Calculated properties

We ran HSE12s on tetragonal Ga₅N₄As (space group No. 119) (at the lattice parameters of Al₅N₄As) and found that its calculated band gap is 0.00 eV.
We ran DFT (LDA) on rhombohedral La₂AsTe (space group No. 166) ((11-20)-plane biaxial strain: -1%) and found that its density of states within about 0.2 eV of the Fermi level is 0.383 states/eV per atom, its mean Fermi velocity is 6.365 10⁵ m/s, its energy relative to the unstrained cell is 2.472 meV/atom and its mean in-plane stress, positive in tension is -1.347 GPa.
When monoclinic intermetallic VRh (space group No. 10) ((001)-plane biaxial strain: +2%) is calculated with DFT-r2SCAN, the density of states within about 0.2 eV of the Fermi level is 0.733 states/eV per atom, the energy relative to the unstrained cell is 14.08 meV/atom and the mean in-plane stress, positive in tension is 7.851 GPa.
When orthorhombic ordered Ta₀.₅Nb₀.₅VN₂ (space group No. 25) is calculated with DFT-PBEsol, the density of states within about 0.2 eV of the Fermi level is 0.132 states/eV per atom, the shear modulus (Hill average) is 243.2 GPa, the Young's modulus (Hill average) is 591.9 GPa, the Poisson's ratio (Hill average) is 0.217, the longitudinal speed of sound in a polycrystal is 8.478 km/s and the transverse speed of sound in a polycrystal is 5.099 km/s.
We ran DFT-r2SCAN on monoclinic BaZrAsPO₈ (space group No. 8) (-2.4% biaxial strain in (001), no Poisson relaxation) and found that its lowest optical phonon at the zone centre (negative if imaginary) is -58.39 cm⁻¹, its mean electronic relative permittivity is 3.050 and its long-wavelength refractive index (mean over directions) is 1.747.
When hexagonal intermetallic PtCd₅ (space group No. 187) is calculated with DFT-PBEsol, the phonon-limited resistivity at 300 K is 15.0 μΩ cm.
We ran DFT-PBEsol on orthorhombic ordered Mg₀.₅Zn₀.₅S₀.₅Se₀.₅ (space group No. 25) ((001)-plane biaxial strain: -1%) and found that its energy relative to the unstrained cell is 1.103 meV/atom and its mean in-plane stress, positive in tension is -0.666 GPa.
We ran r²SCAN+SOC on tetragonal intermetallic LaCuAl₂Ga (space group No. 107) ((001)-plane biaxial strain: -3%) and found that its volume is 18.7 Å³ per atom.